DFT results

Compound  Space group  Case  Functional  Remark  Result
gas-phase abstraction Ru(CH3)Cp(CO)2 + OH → Ru(CH2)Cp(CO)2 + H2O  -  -  PW6B95-D3(BJ)//ωB97X-D3(BJ)  the same calculation in ωB97M-V missed its lab check on transition metals' reaction enthalpies  heat of reaction ΔH at 298 K -73.2 kJ/mol
Hf$_{0.5}$Zr$_{0.5}$O$_{2}$ with the monoclinic P21/c structure and 6.25% cationic substitution by Ge  -  film constrained in plane to the (001) net of the polar phase, biaxially strained by -1%, own lowest-energy orientation, alloy modeled by one Hf$_{15}$Zr$_{15}$Ge$_{2}$O$_{64}$ SQS  r2SCAN+rVV10  -  monoclinic angle 97.9 degrees; volume per cation 34.03 Å³; mean biaxial stress (tension positive) -2.1 GPa
TiAl$_{3}$(1 0 1) surface  I4/mmm  outer planes as cut: Al/Al/Al/Ti at depths of 0.0/0.9/1.8/2.6 Å, axes: 3.8 × 3.8 × 8.6 Å  optB88-vdW//rev-vdW-DF2  not checked against measurements  surface formation energy (at mid-range chemical potentials) 1.65 J m⁻²
c-Si  -  defect pair of N in an interstitial position and a substitutional Sb atom, net magnetization 0 μB (q = +2), 1 μB (q = +1)  HISS + one-dimensional multiphonon theory with HSE06 coupling  such values missed their lab check badly, and real capture can be far faster  hole-capture cross section of the +1 charge state at 300 K, direct multiphonon process 1e-16 cm²
m-ZrO$_{2}$  -  Os substitutional on Zr, total magnetization (μB): 1 for q = -3, 0 for q = -4, metastable minimum for q = -4  r2SCAN + one-dimensional multiphonon theory with HSE06 coupling  one charge is never the lowest (negative U); it has rearranged away from the named sites; one charge would lose its carrier to a band; the repulsion is overstated; such values missed their lab check badly, and real capture can be far faster  direct MPE electron capture cross section at 300 K (initial charge -3) 2e-24 cm²
H-terminated Ge(100)-(2×1) with one H per dimer atom  -  reaction Ge-H* + HfCl4 → Ge-Cl* + HfHCl3 (ligand's swap with surface hydrogen), lateral cell area of 1.28 nm²  transition-state theory on r2SCAN+rVV10  not checked against measurements; the products lie above the transition state  base-10 logarithm of the rate constant (s⁻¹) at 300 °C, with the adsorbed state as the initial state 1.6; base-10 logarithm of the rate constant (s⁻¹) at 400 °C, with the adsorbed state as the initial state 3.2
the gas-phase dissociation RhCp(CO) → RhCp + CO  -  -  r2SCAN-D4//ωB97X-D3(BJ)  not checked against measurements; a ground state's spin is unsure  bond cleavage energy at 0 K 2.33 eV
reaction AsH(SiH$_{3}$)(g) → As(SiH$_{3}$)(g) + H(g)  -  -  PBE0-D3(BJ)//ωB97X-D3(BJ)  not checked against measurements  bond cleavage energy at 0 K 2.86 eV
gaseous GeCl2I2⁻  -  doublet, anion of: dichlorodiiodogermane  ωB97X-D3(BJ)  -  Ge(center)–Cl(ligand) distance 2.216 Å; Ge(center)–I(ligand) distance 2.708 Å; θ_Cl-Ge-Cl 101 degrees; ∠Cl–Ge–I 102 degrees; θ_I-Ge-I 141 degrees
gaseous Ti(NMe2)(OH)  -  name: (dimethylamido)(hydroxo)titanium  ωB97M-V//ωB97X-D3(BJ)  -  ground-state 2S + 1 value 3
Q³ α-cristobalite SiO$_{2}$(101) surface (4.9 SiOH nm⁻²)  -  band of the bend of OH bonded to Si (mixed with the bend of CH bonded to two C and Hf; the higher in wavenumber of 2 such; one mode per cell) at the reacting site after the step O-H* + Hf(MeCp)2Me(OMe) → O-Hf(MeCp)2(OMe)* + CH4, A$_{cell}$ = 1.6 nm²  r2SCAN+rVV10  the product may have lower forms  proportion of the band due to the named motion 40 %
4H-SiC  -  defect pair of a vacancy on the C sublattice and an As substitutional on Si, hexagonal-site C plus hexagonal-site Si, spin moment 0 μB at q = +1, 1 μB at q = 0  r²SCAN  -  mass-weighted displacement ΔQ between charge states +1 and 0 1.82 amu^½ Å; maximum atomic displacement between charge states +1 and 0 0.20 Å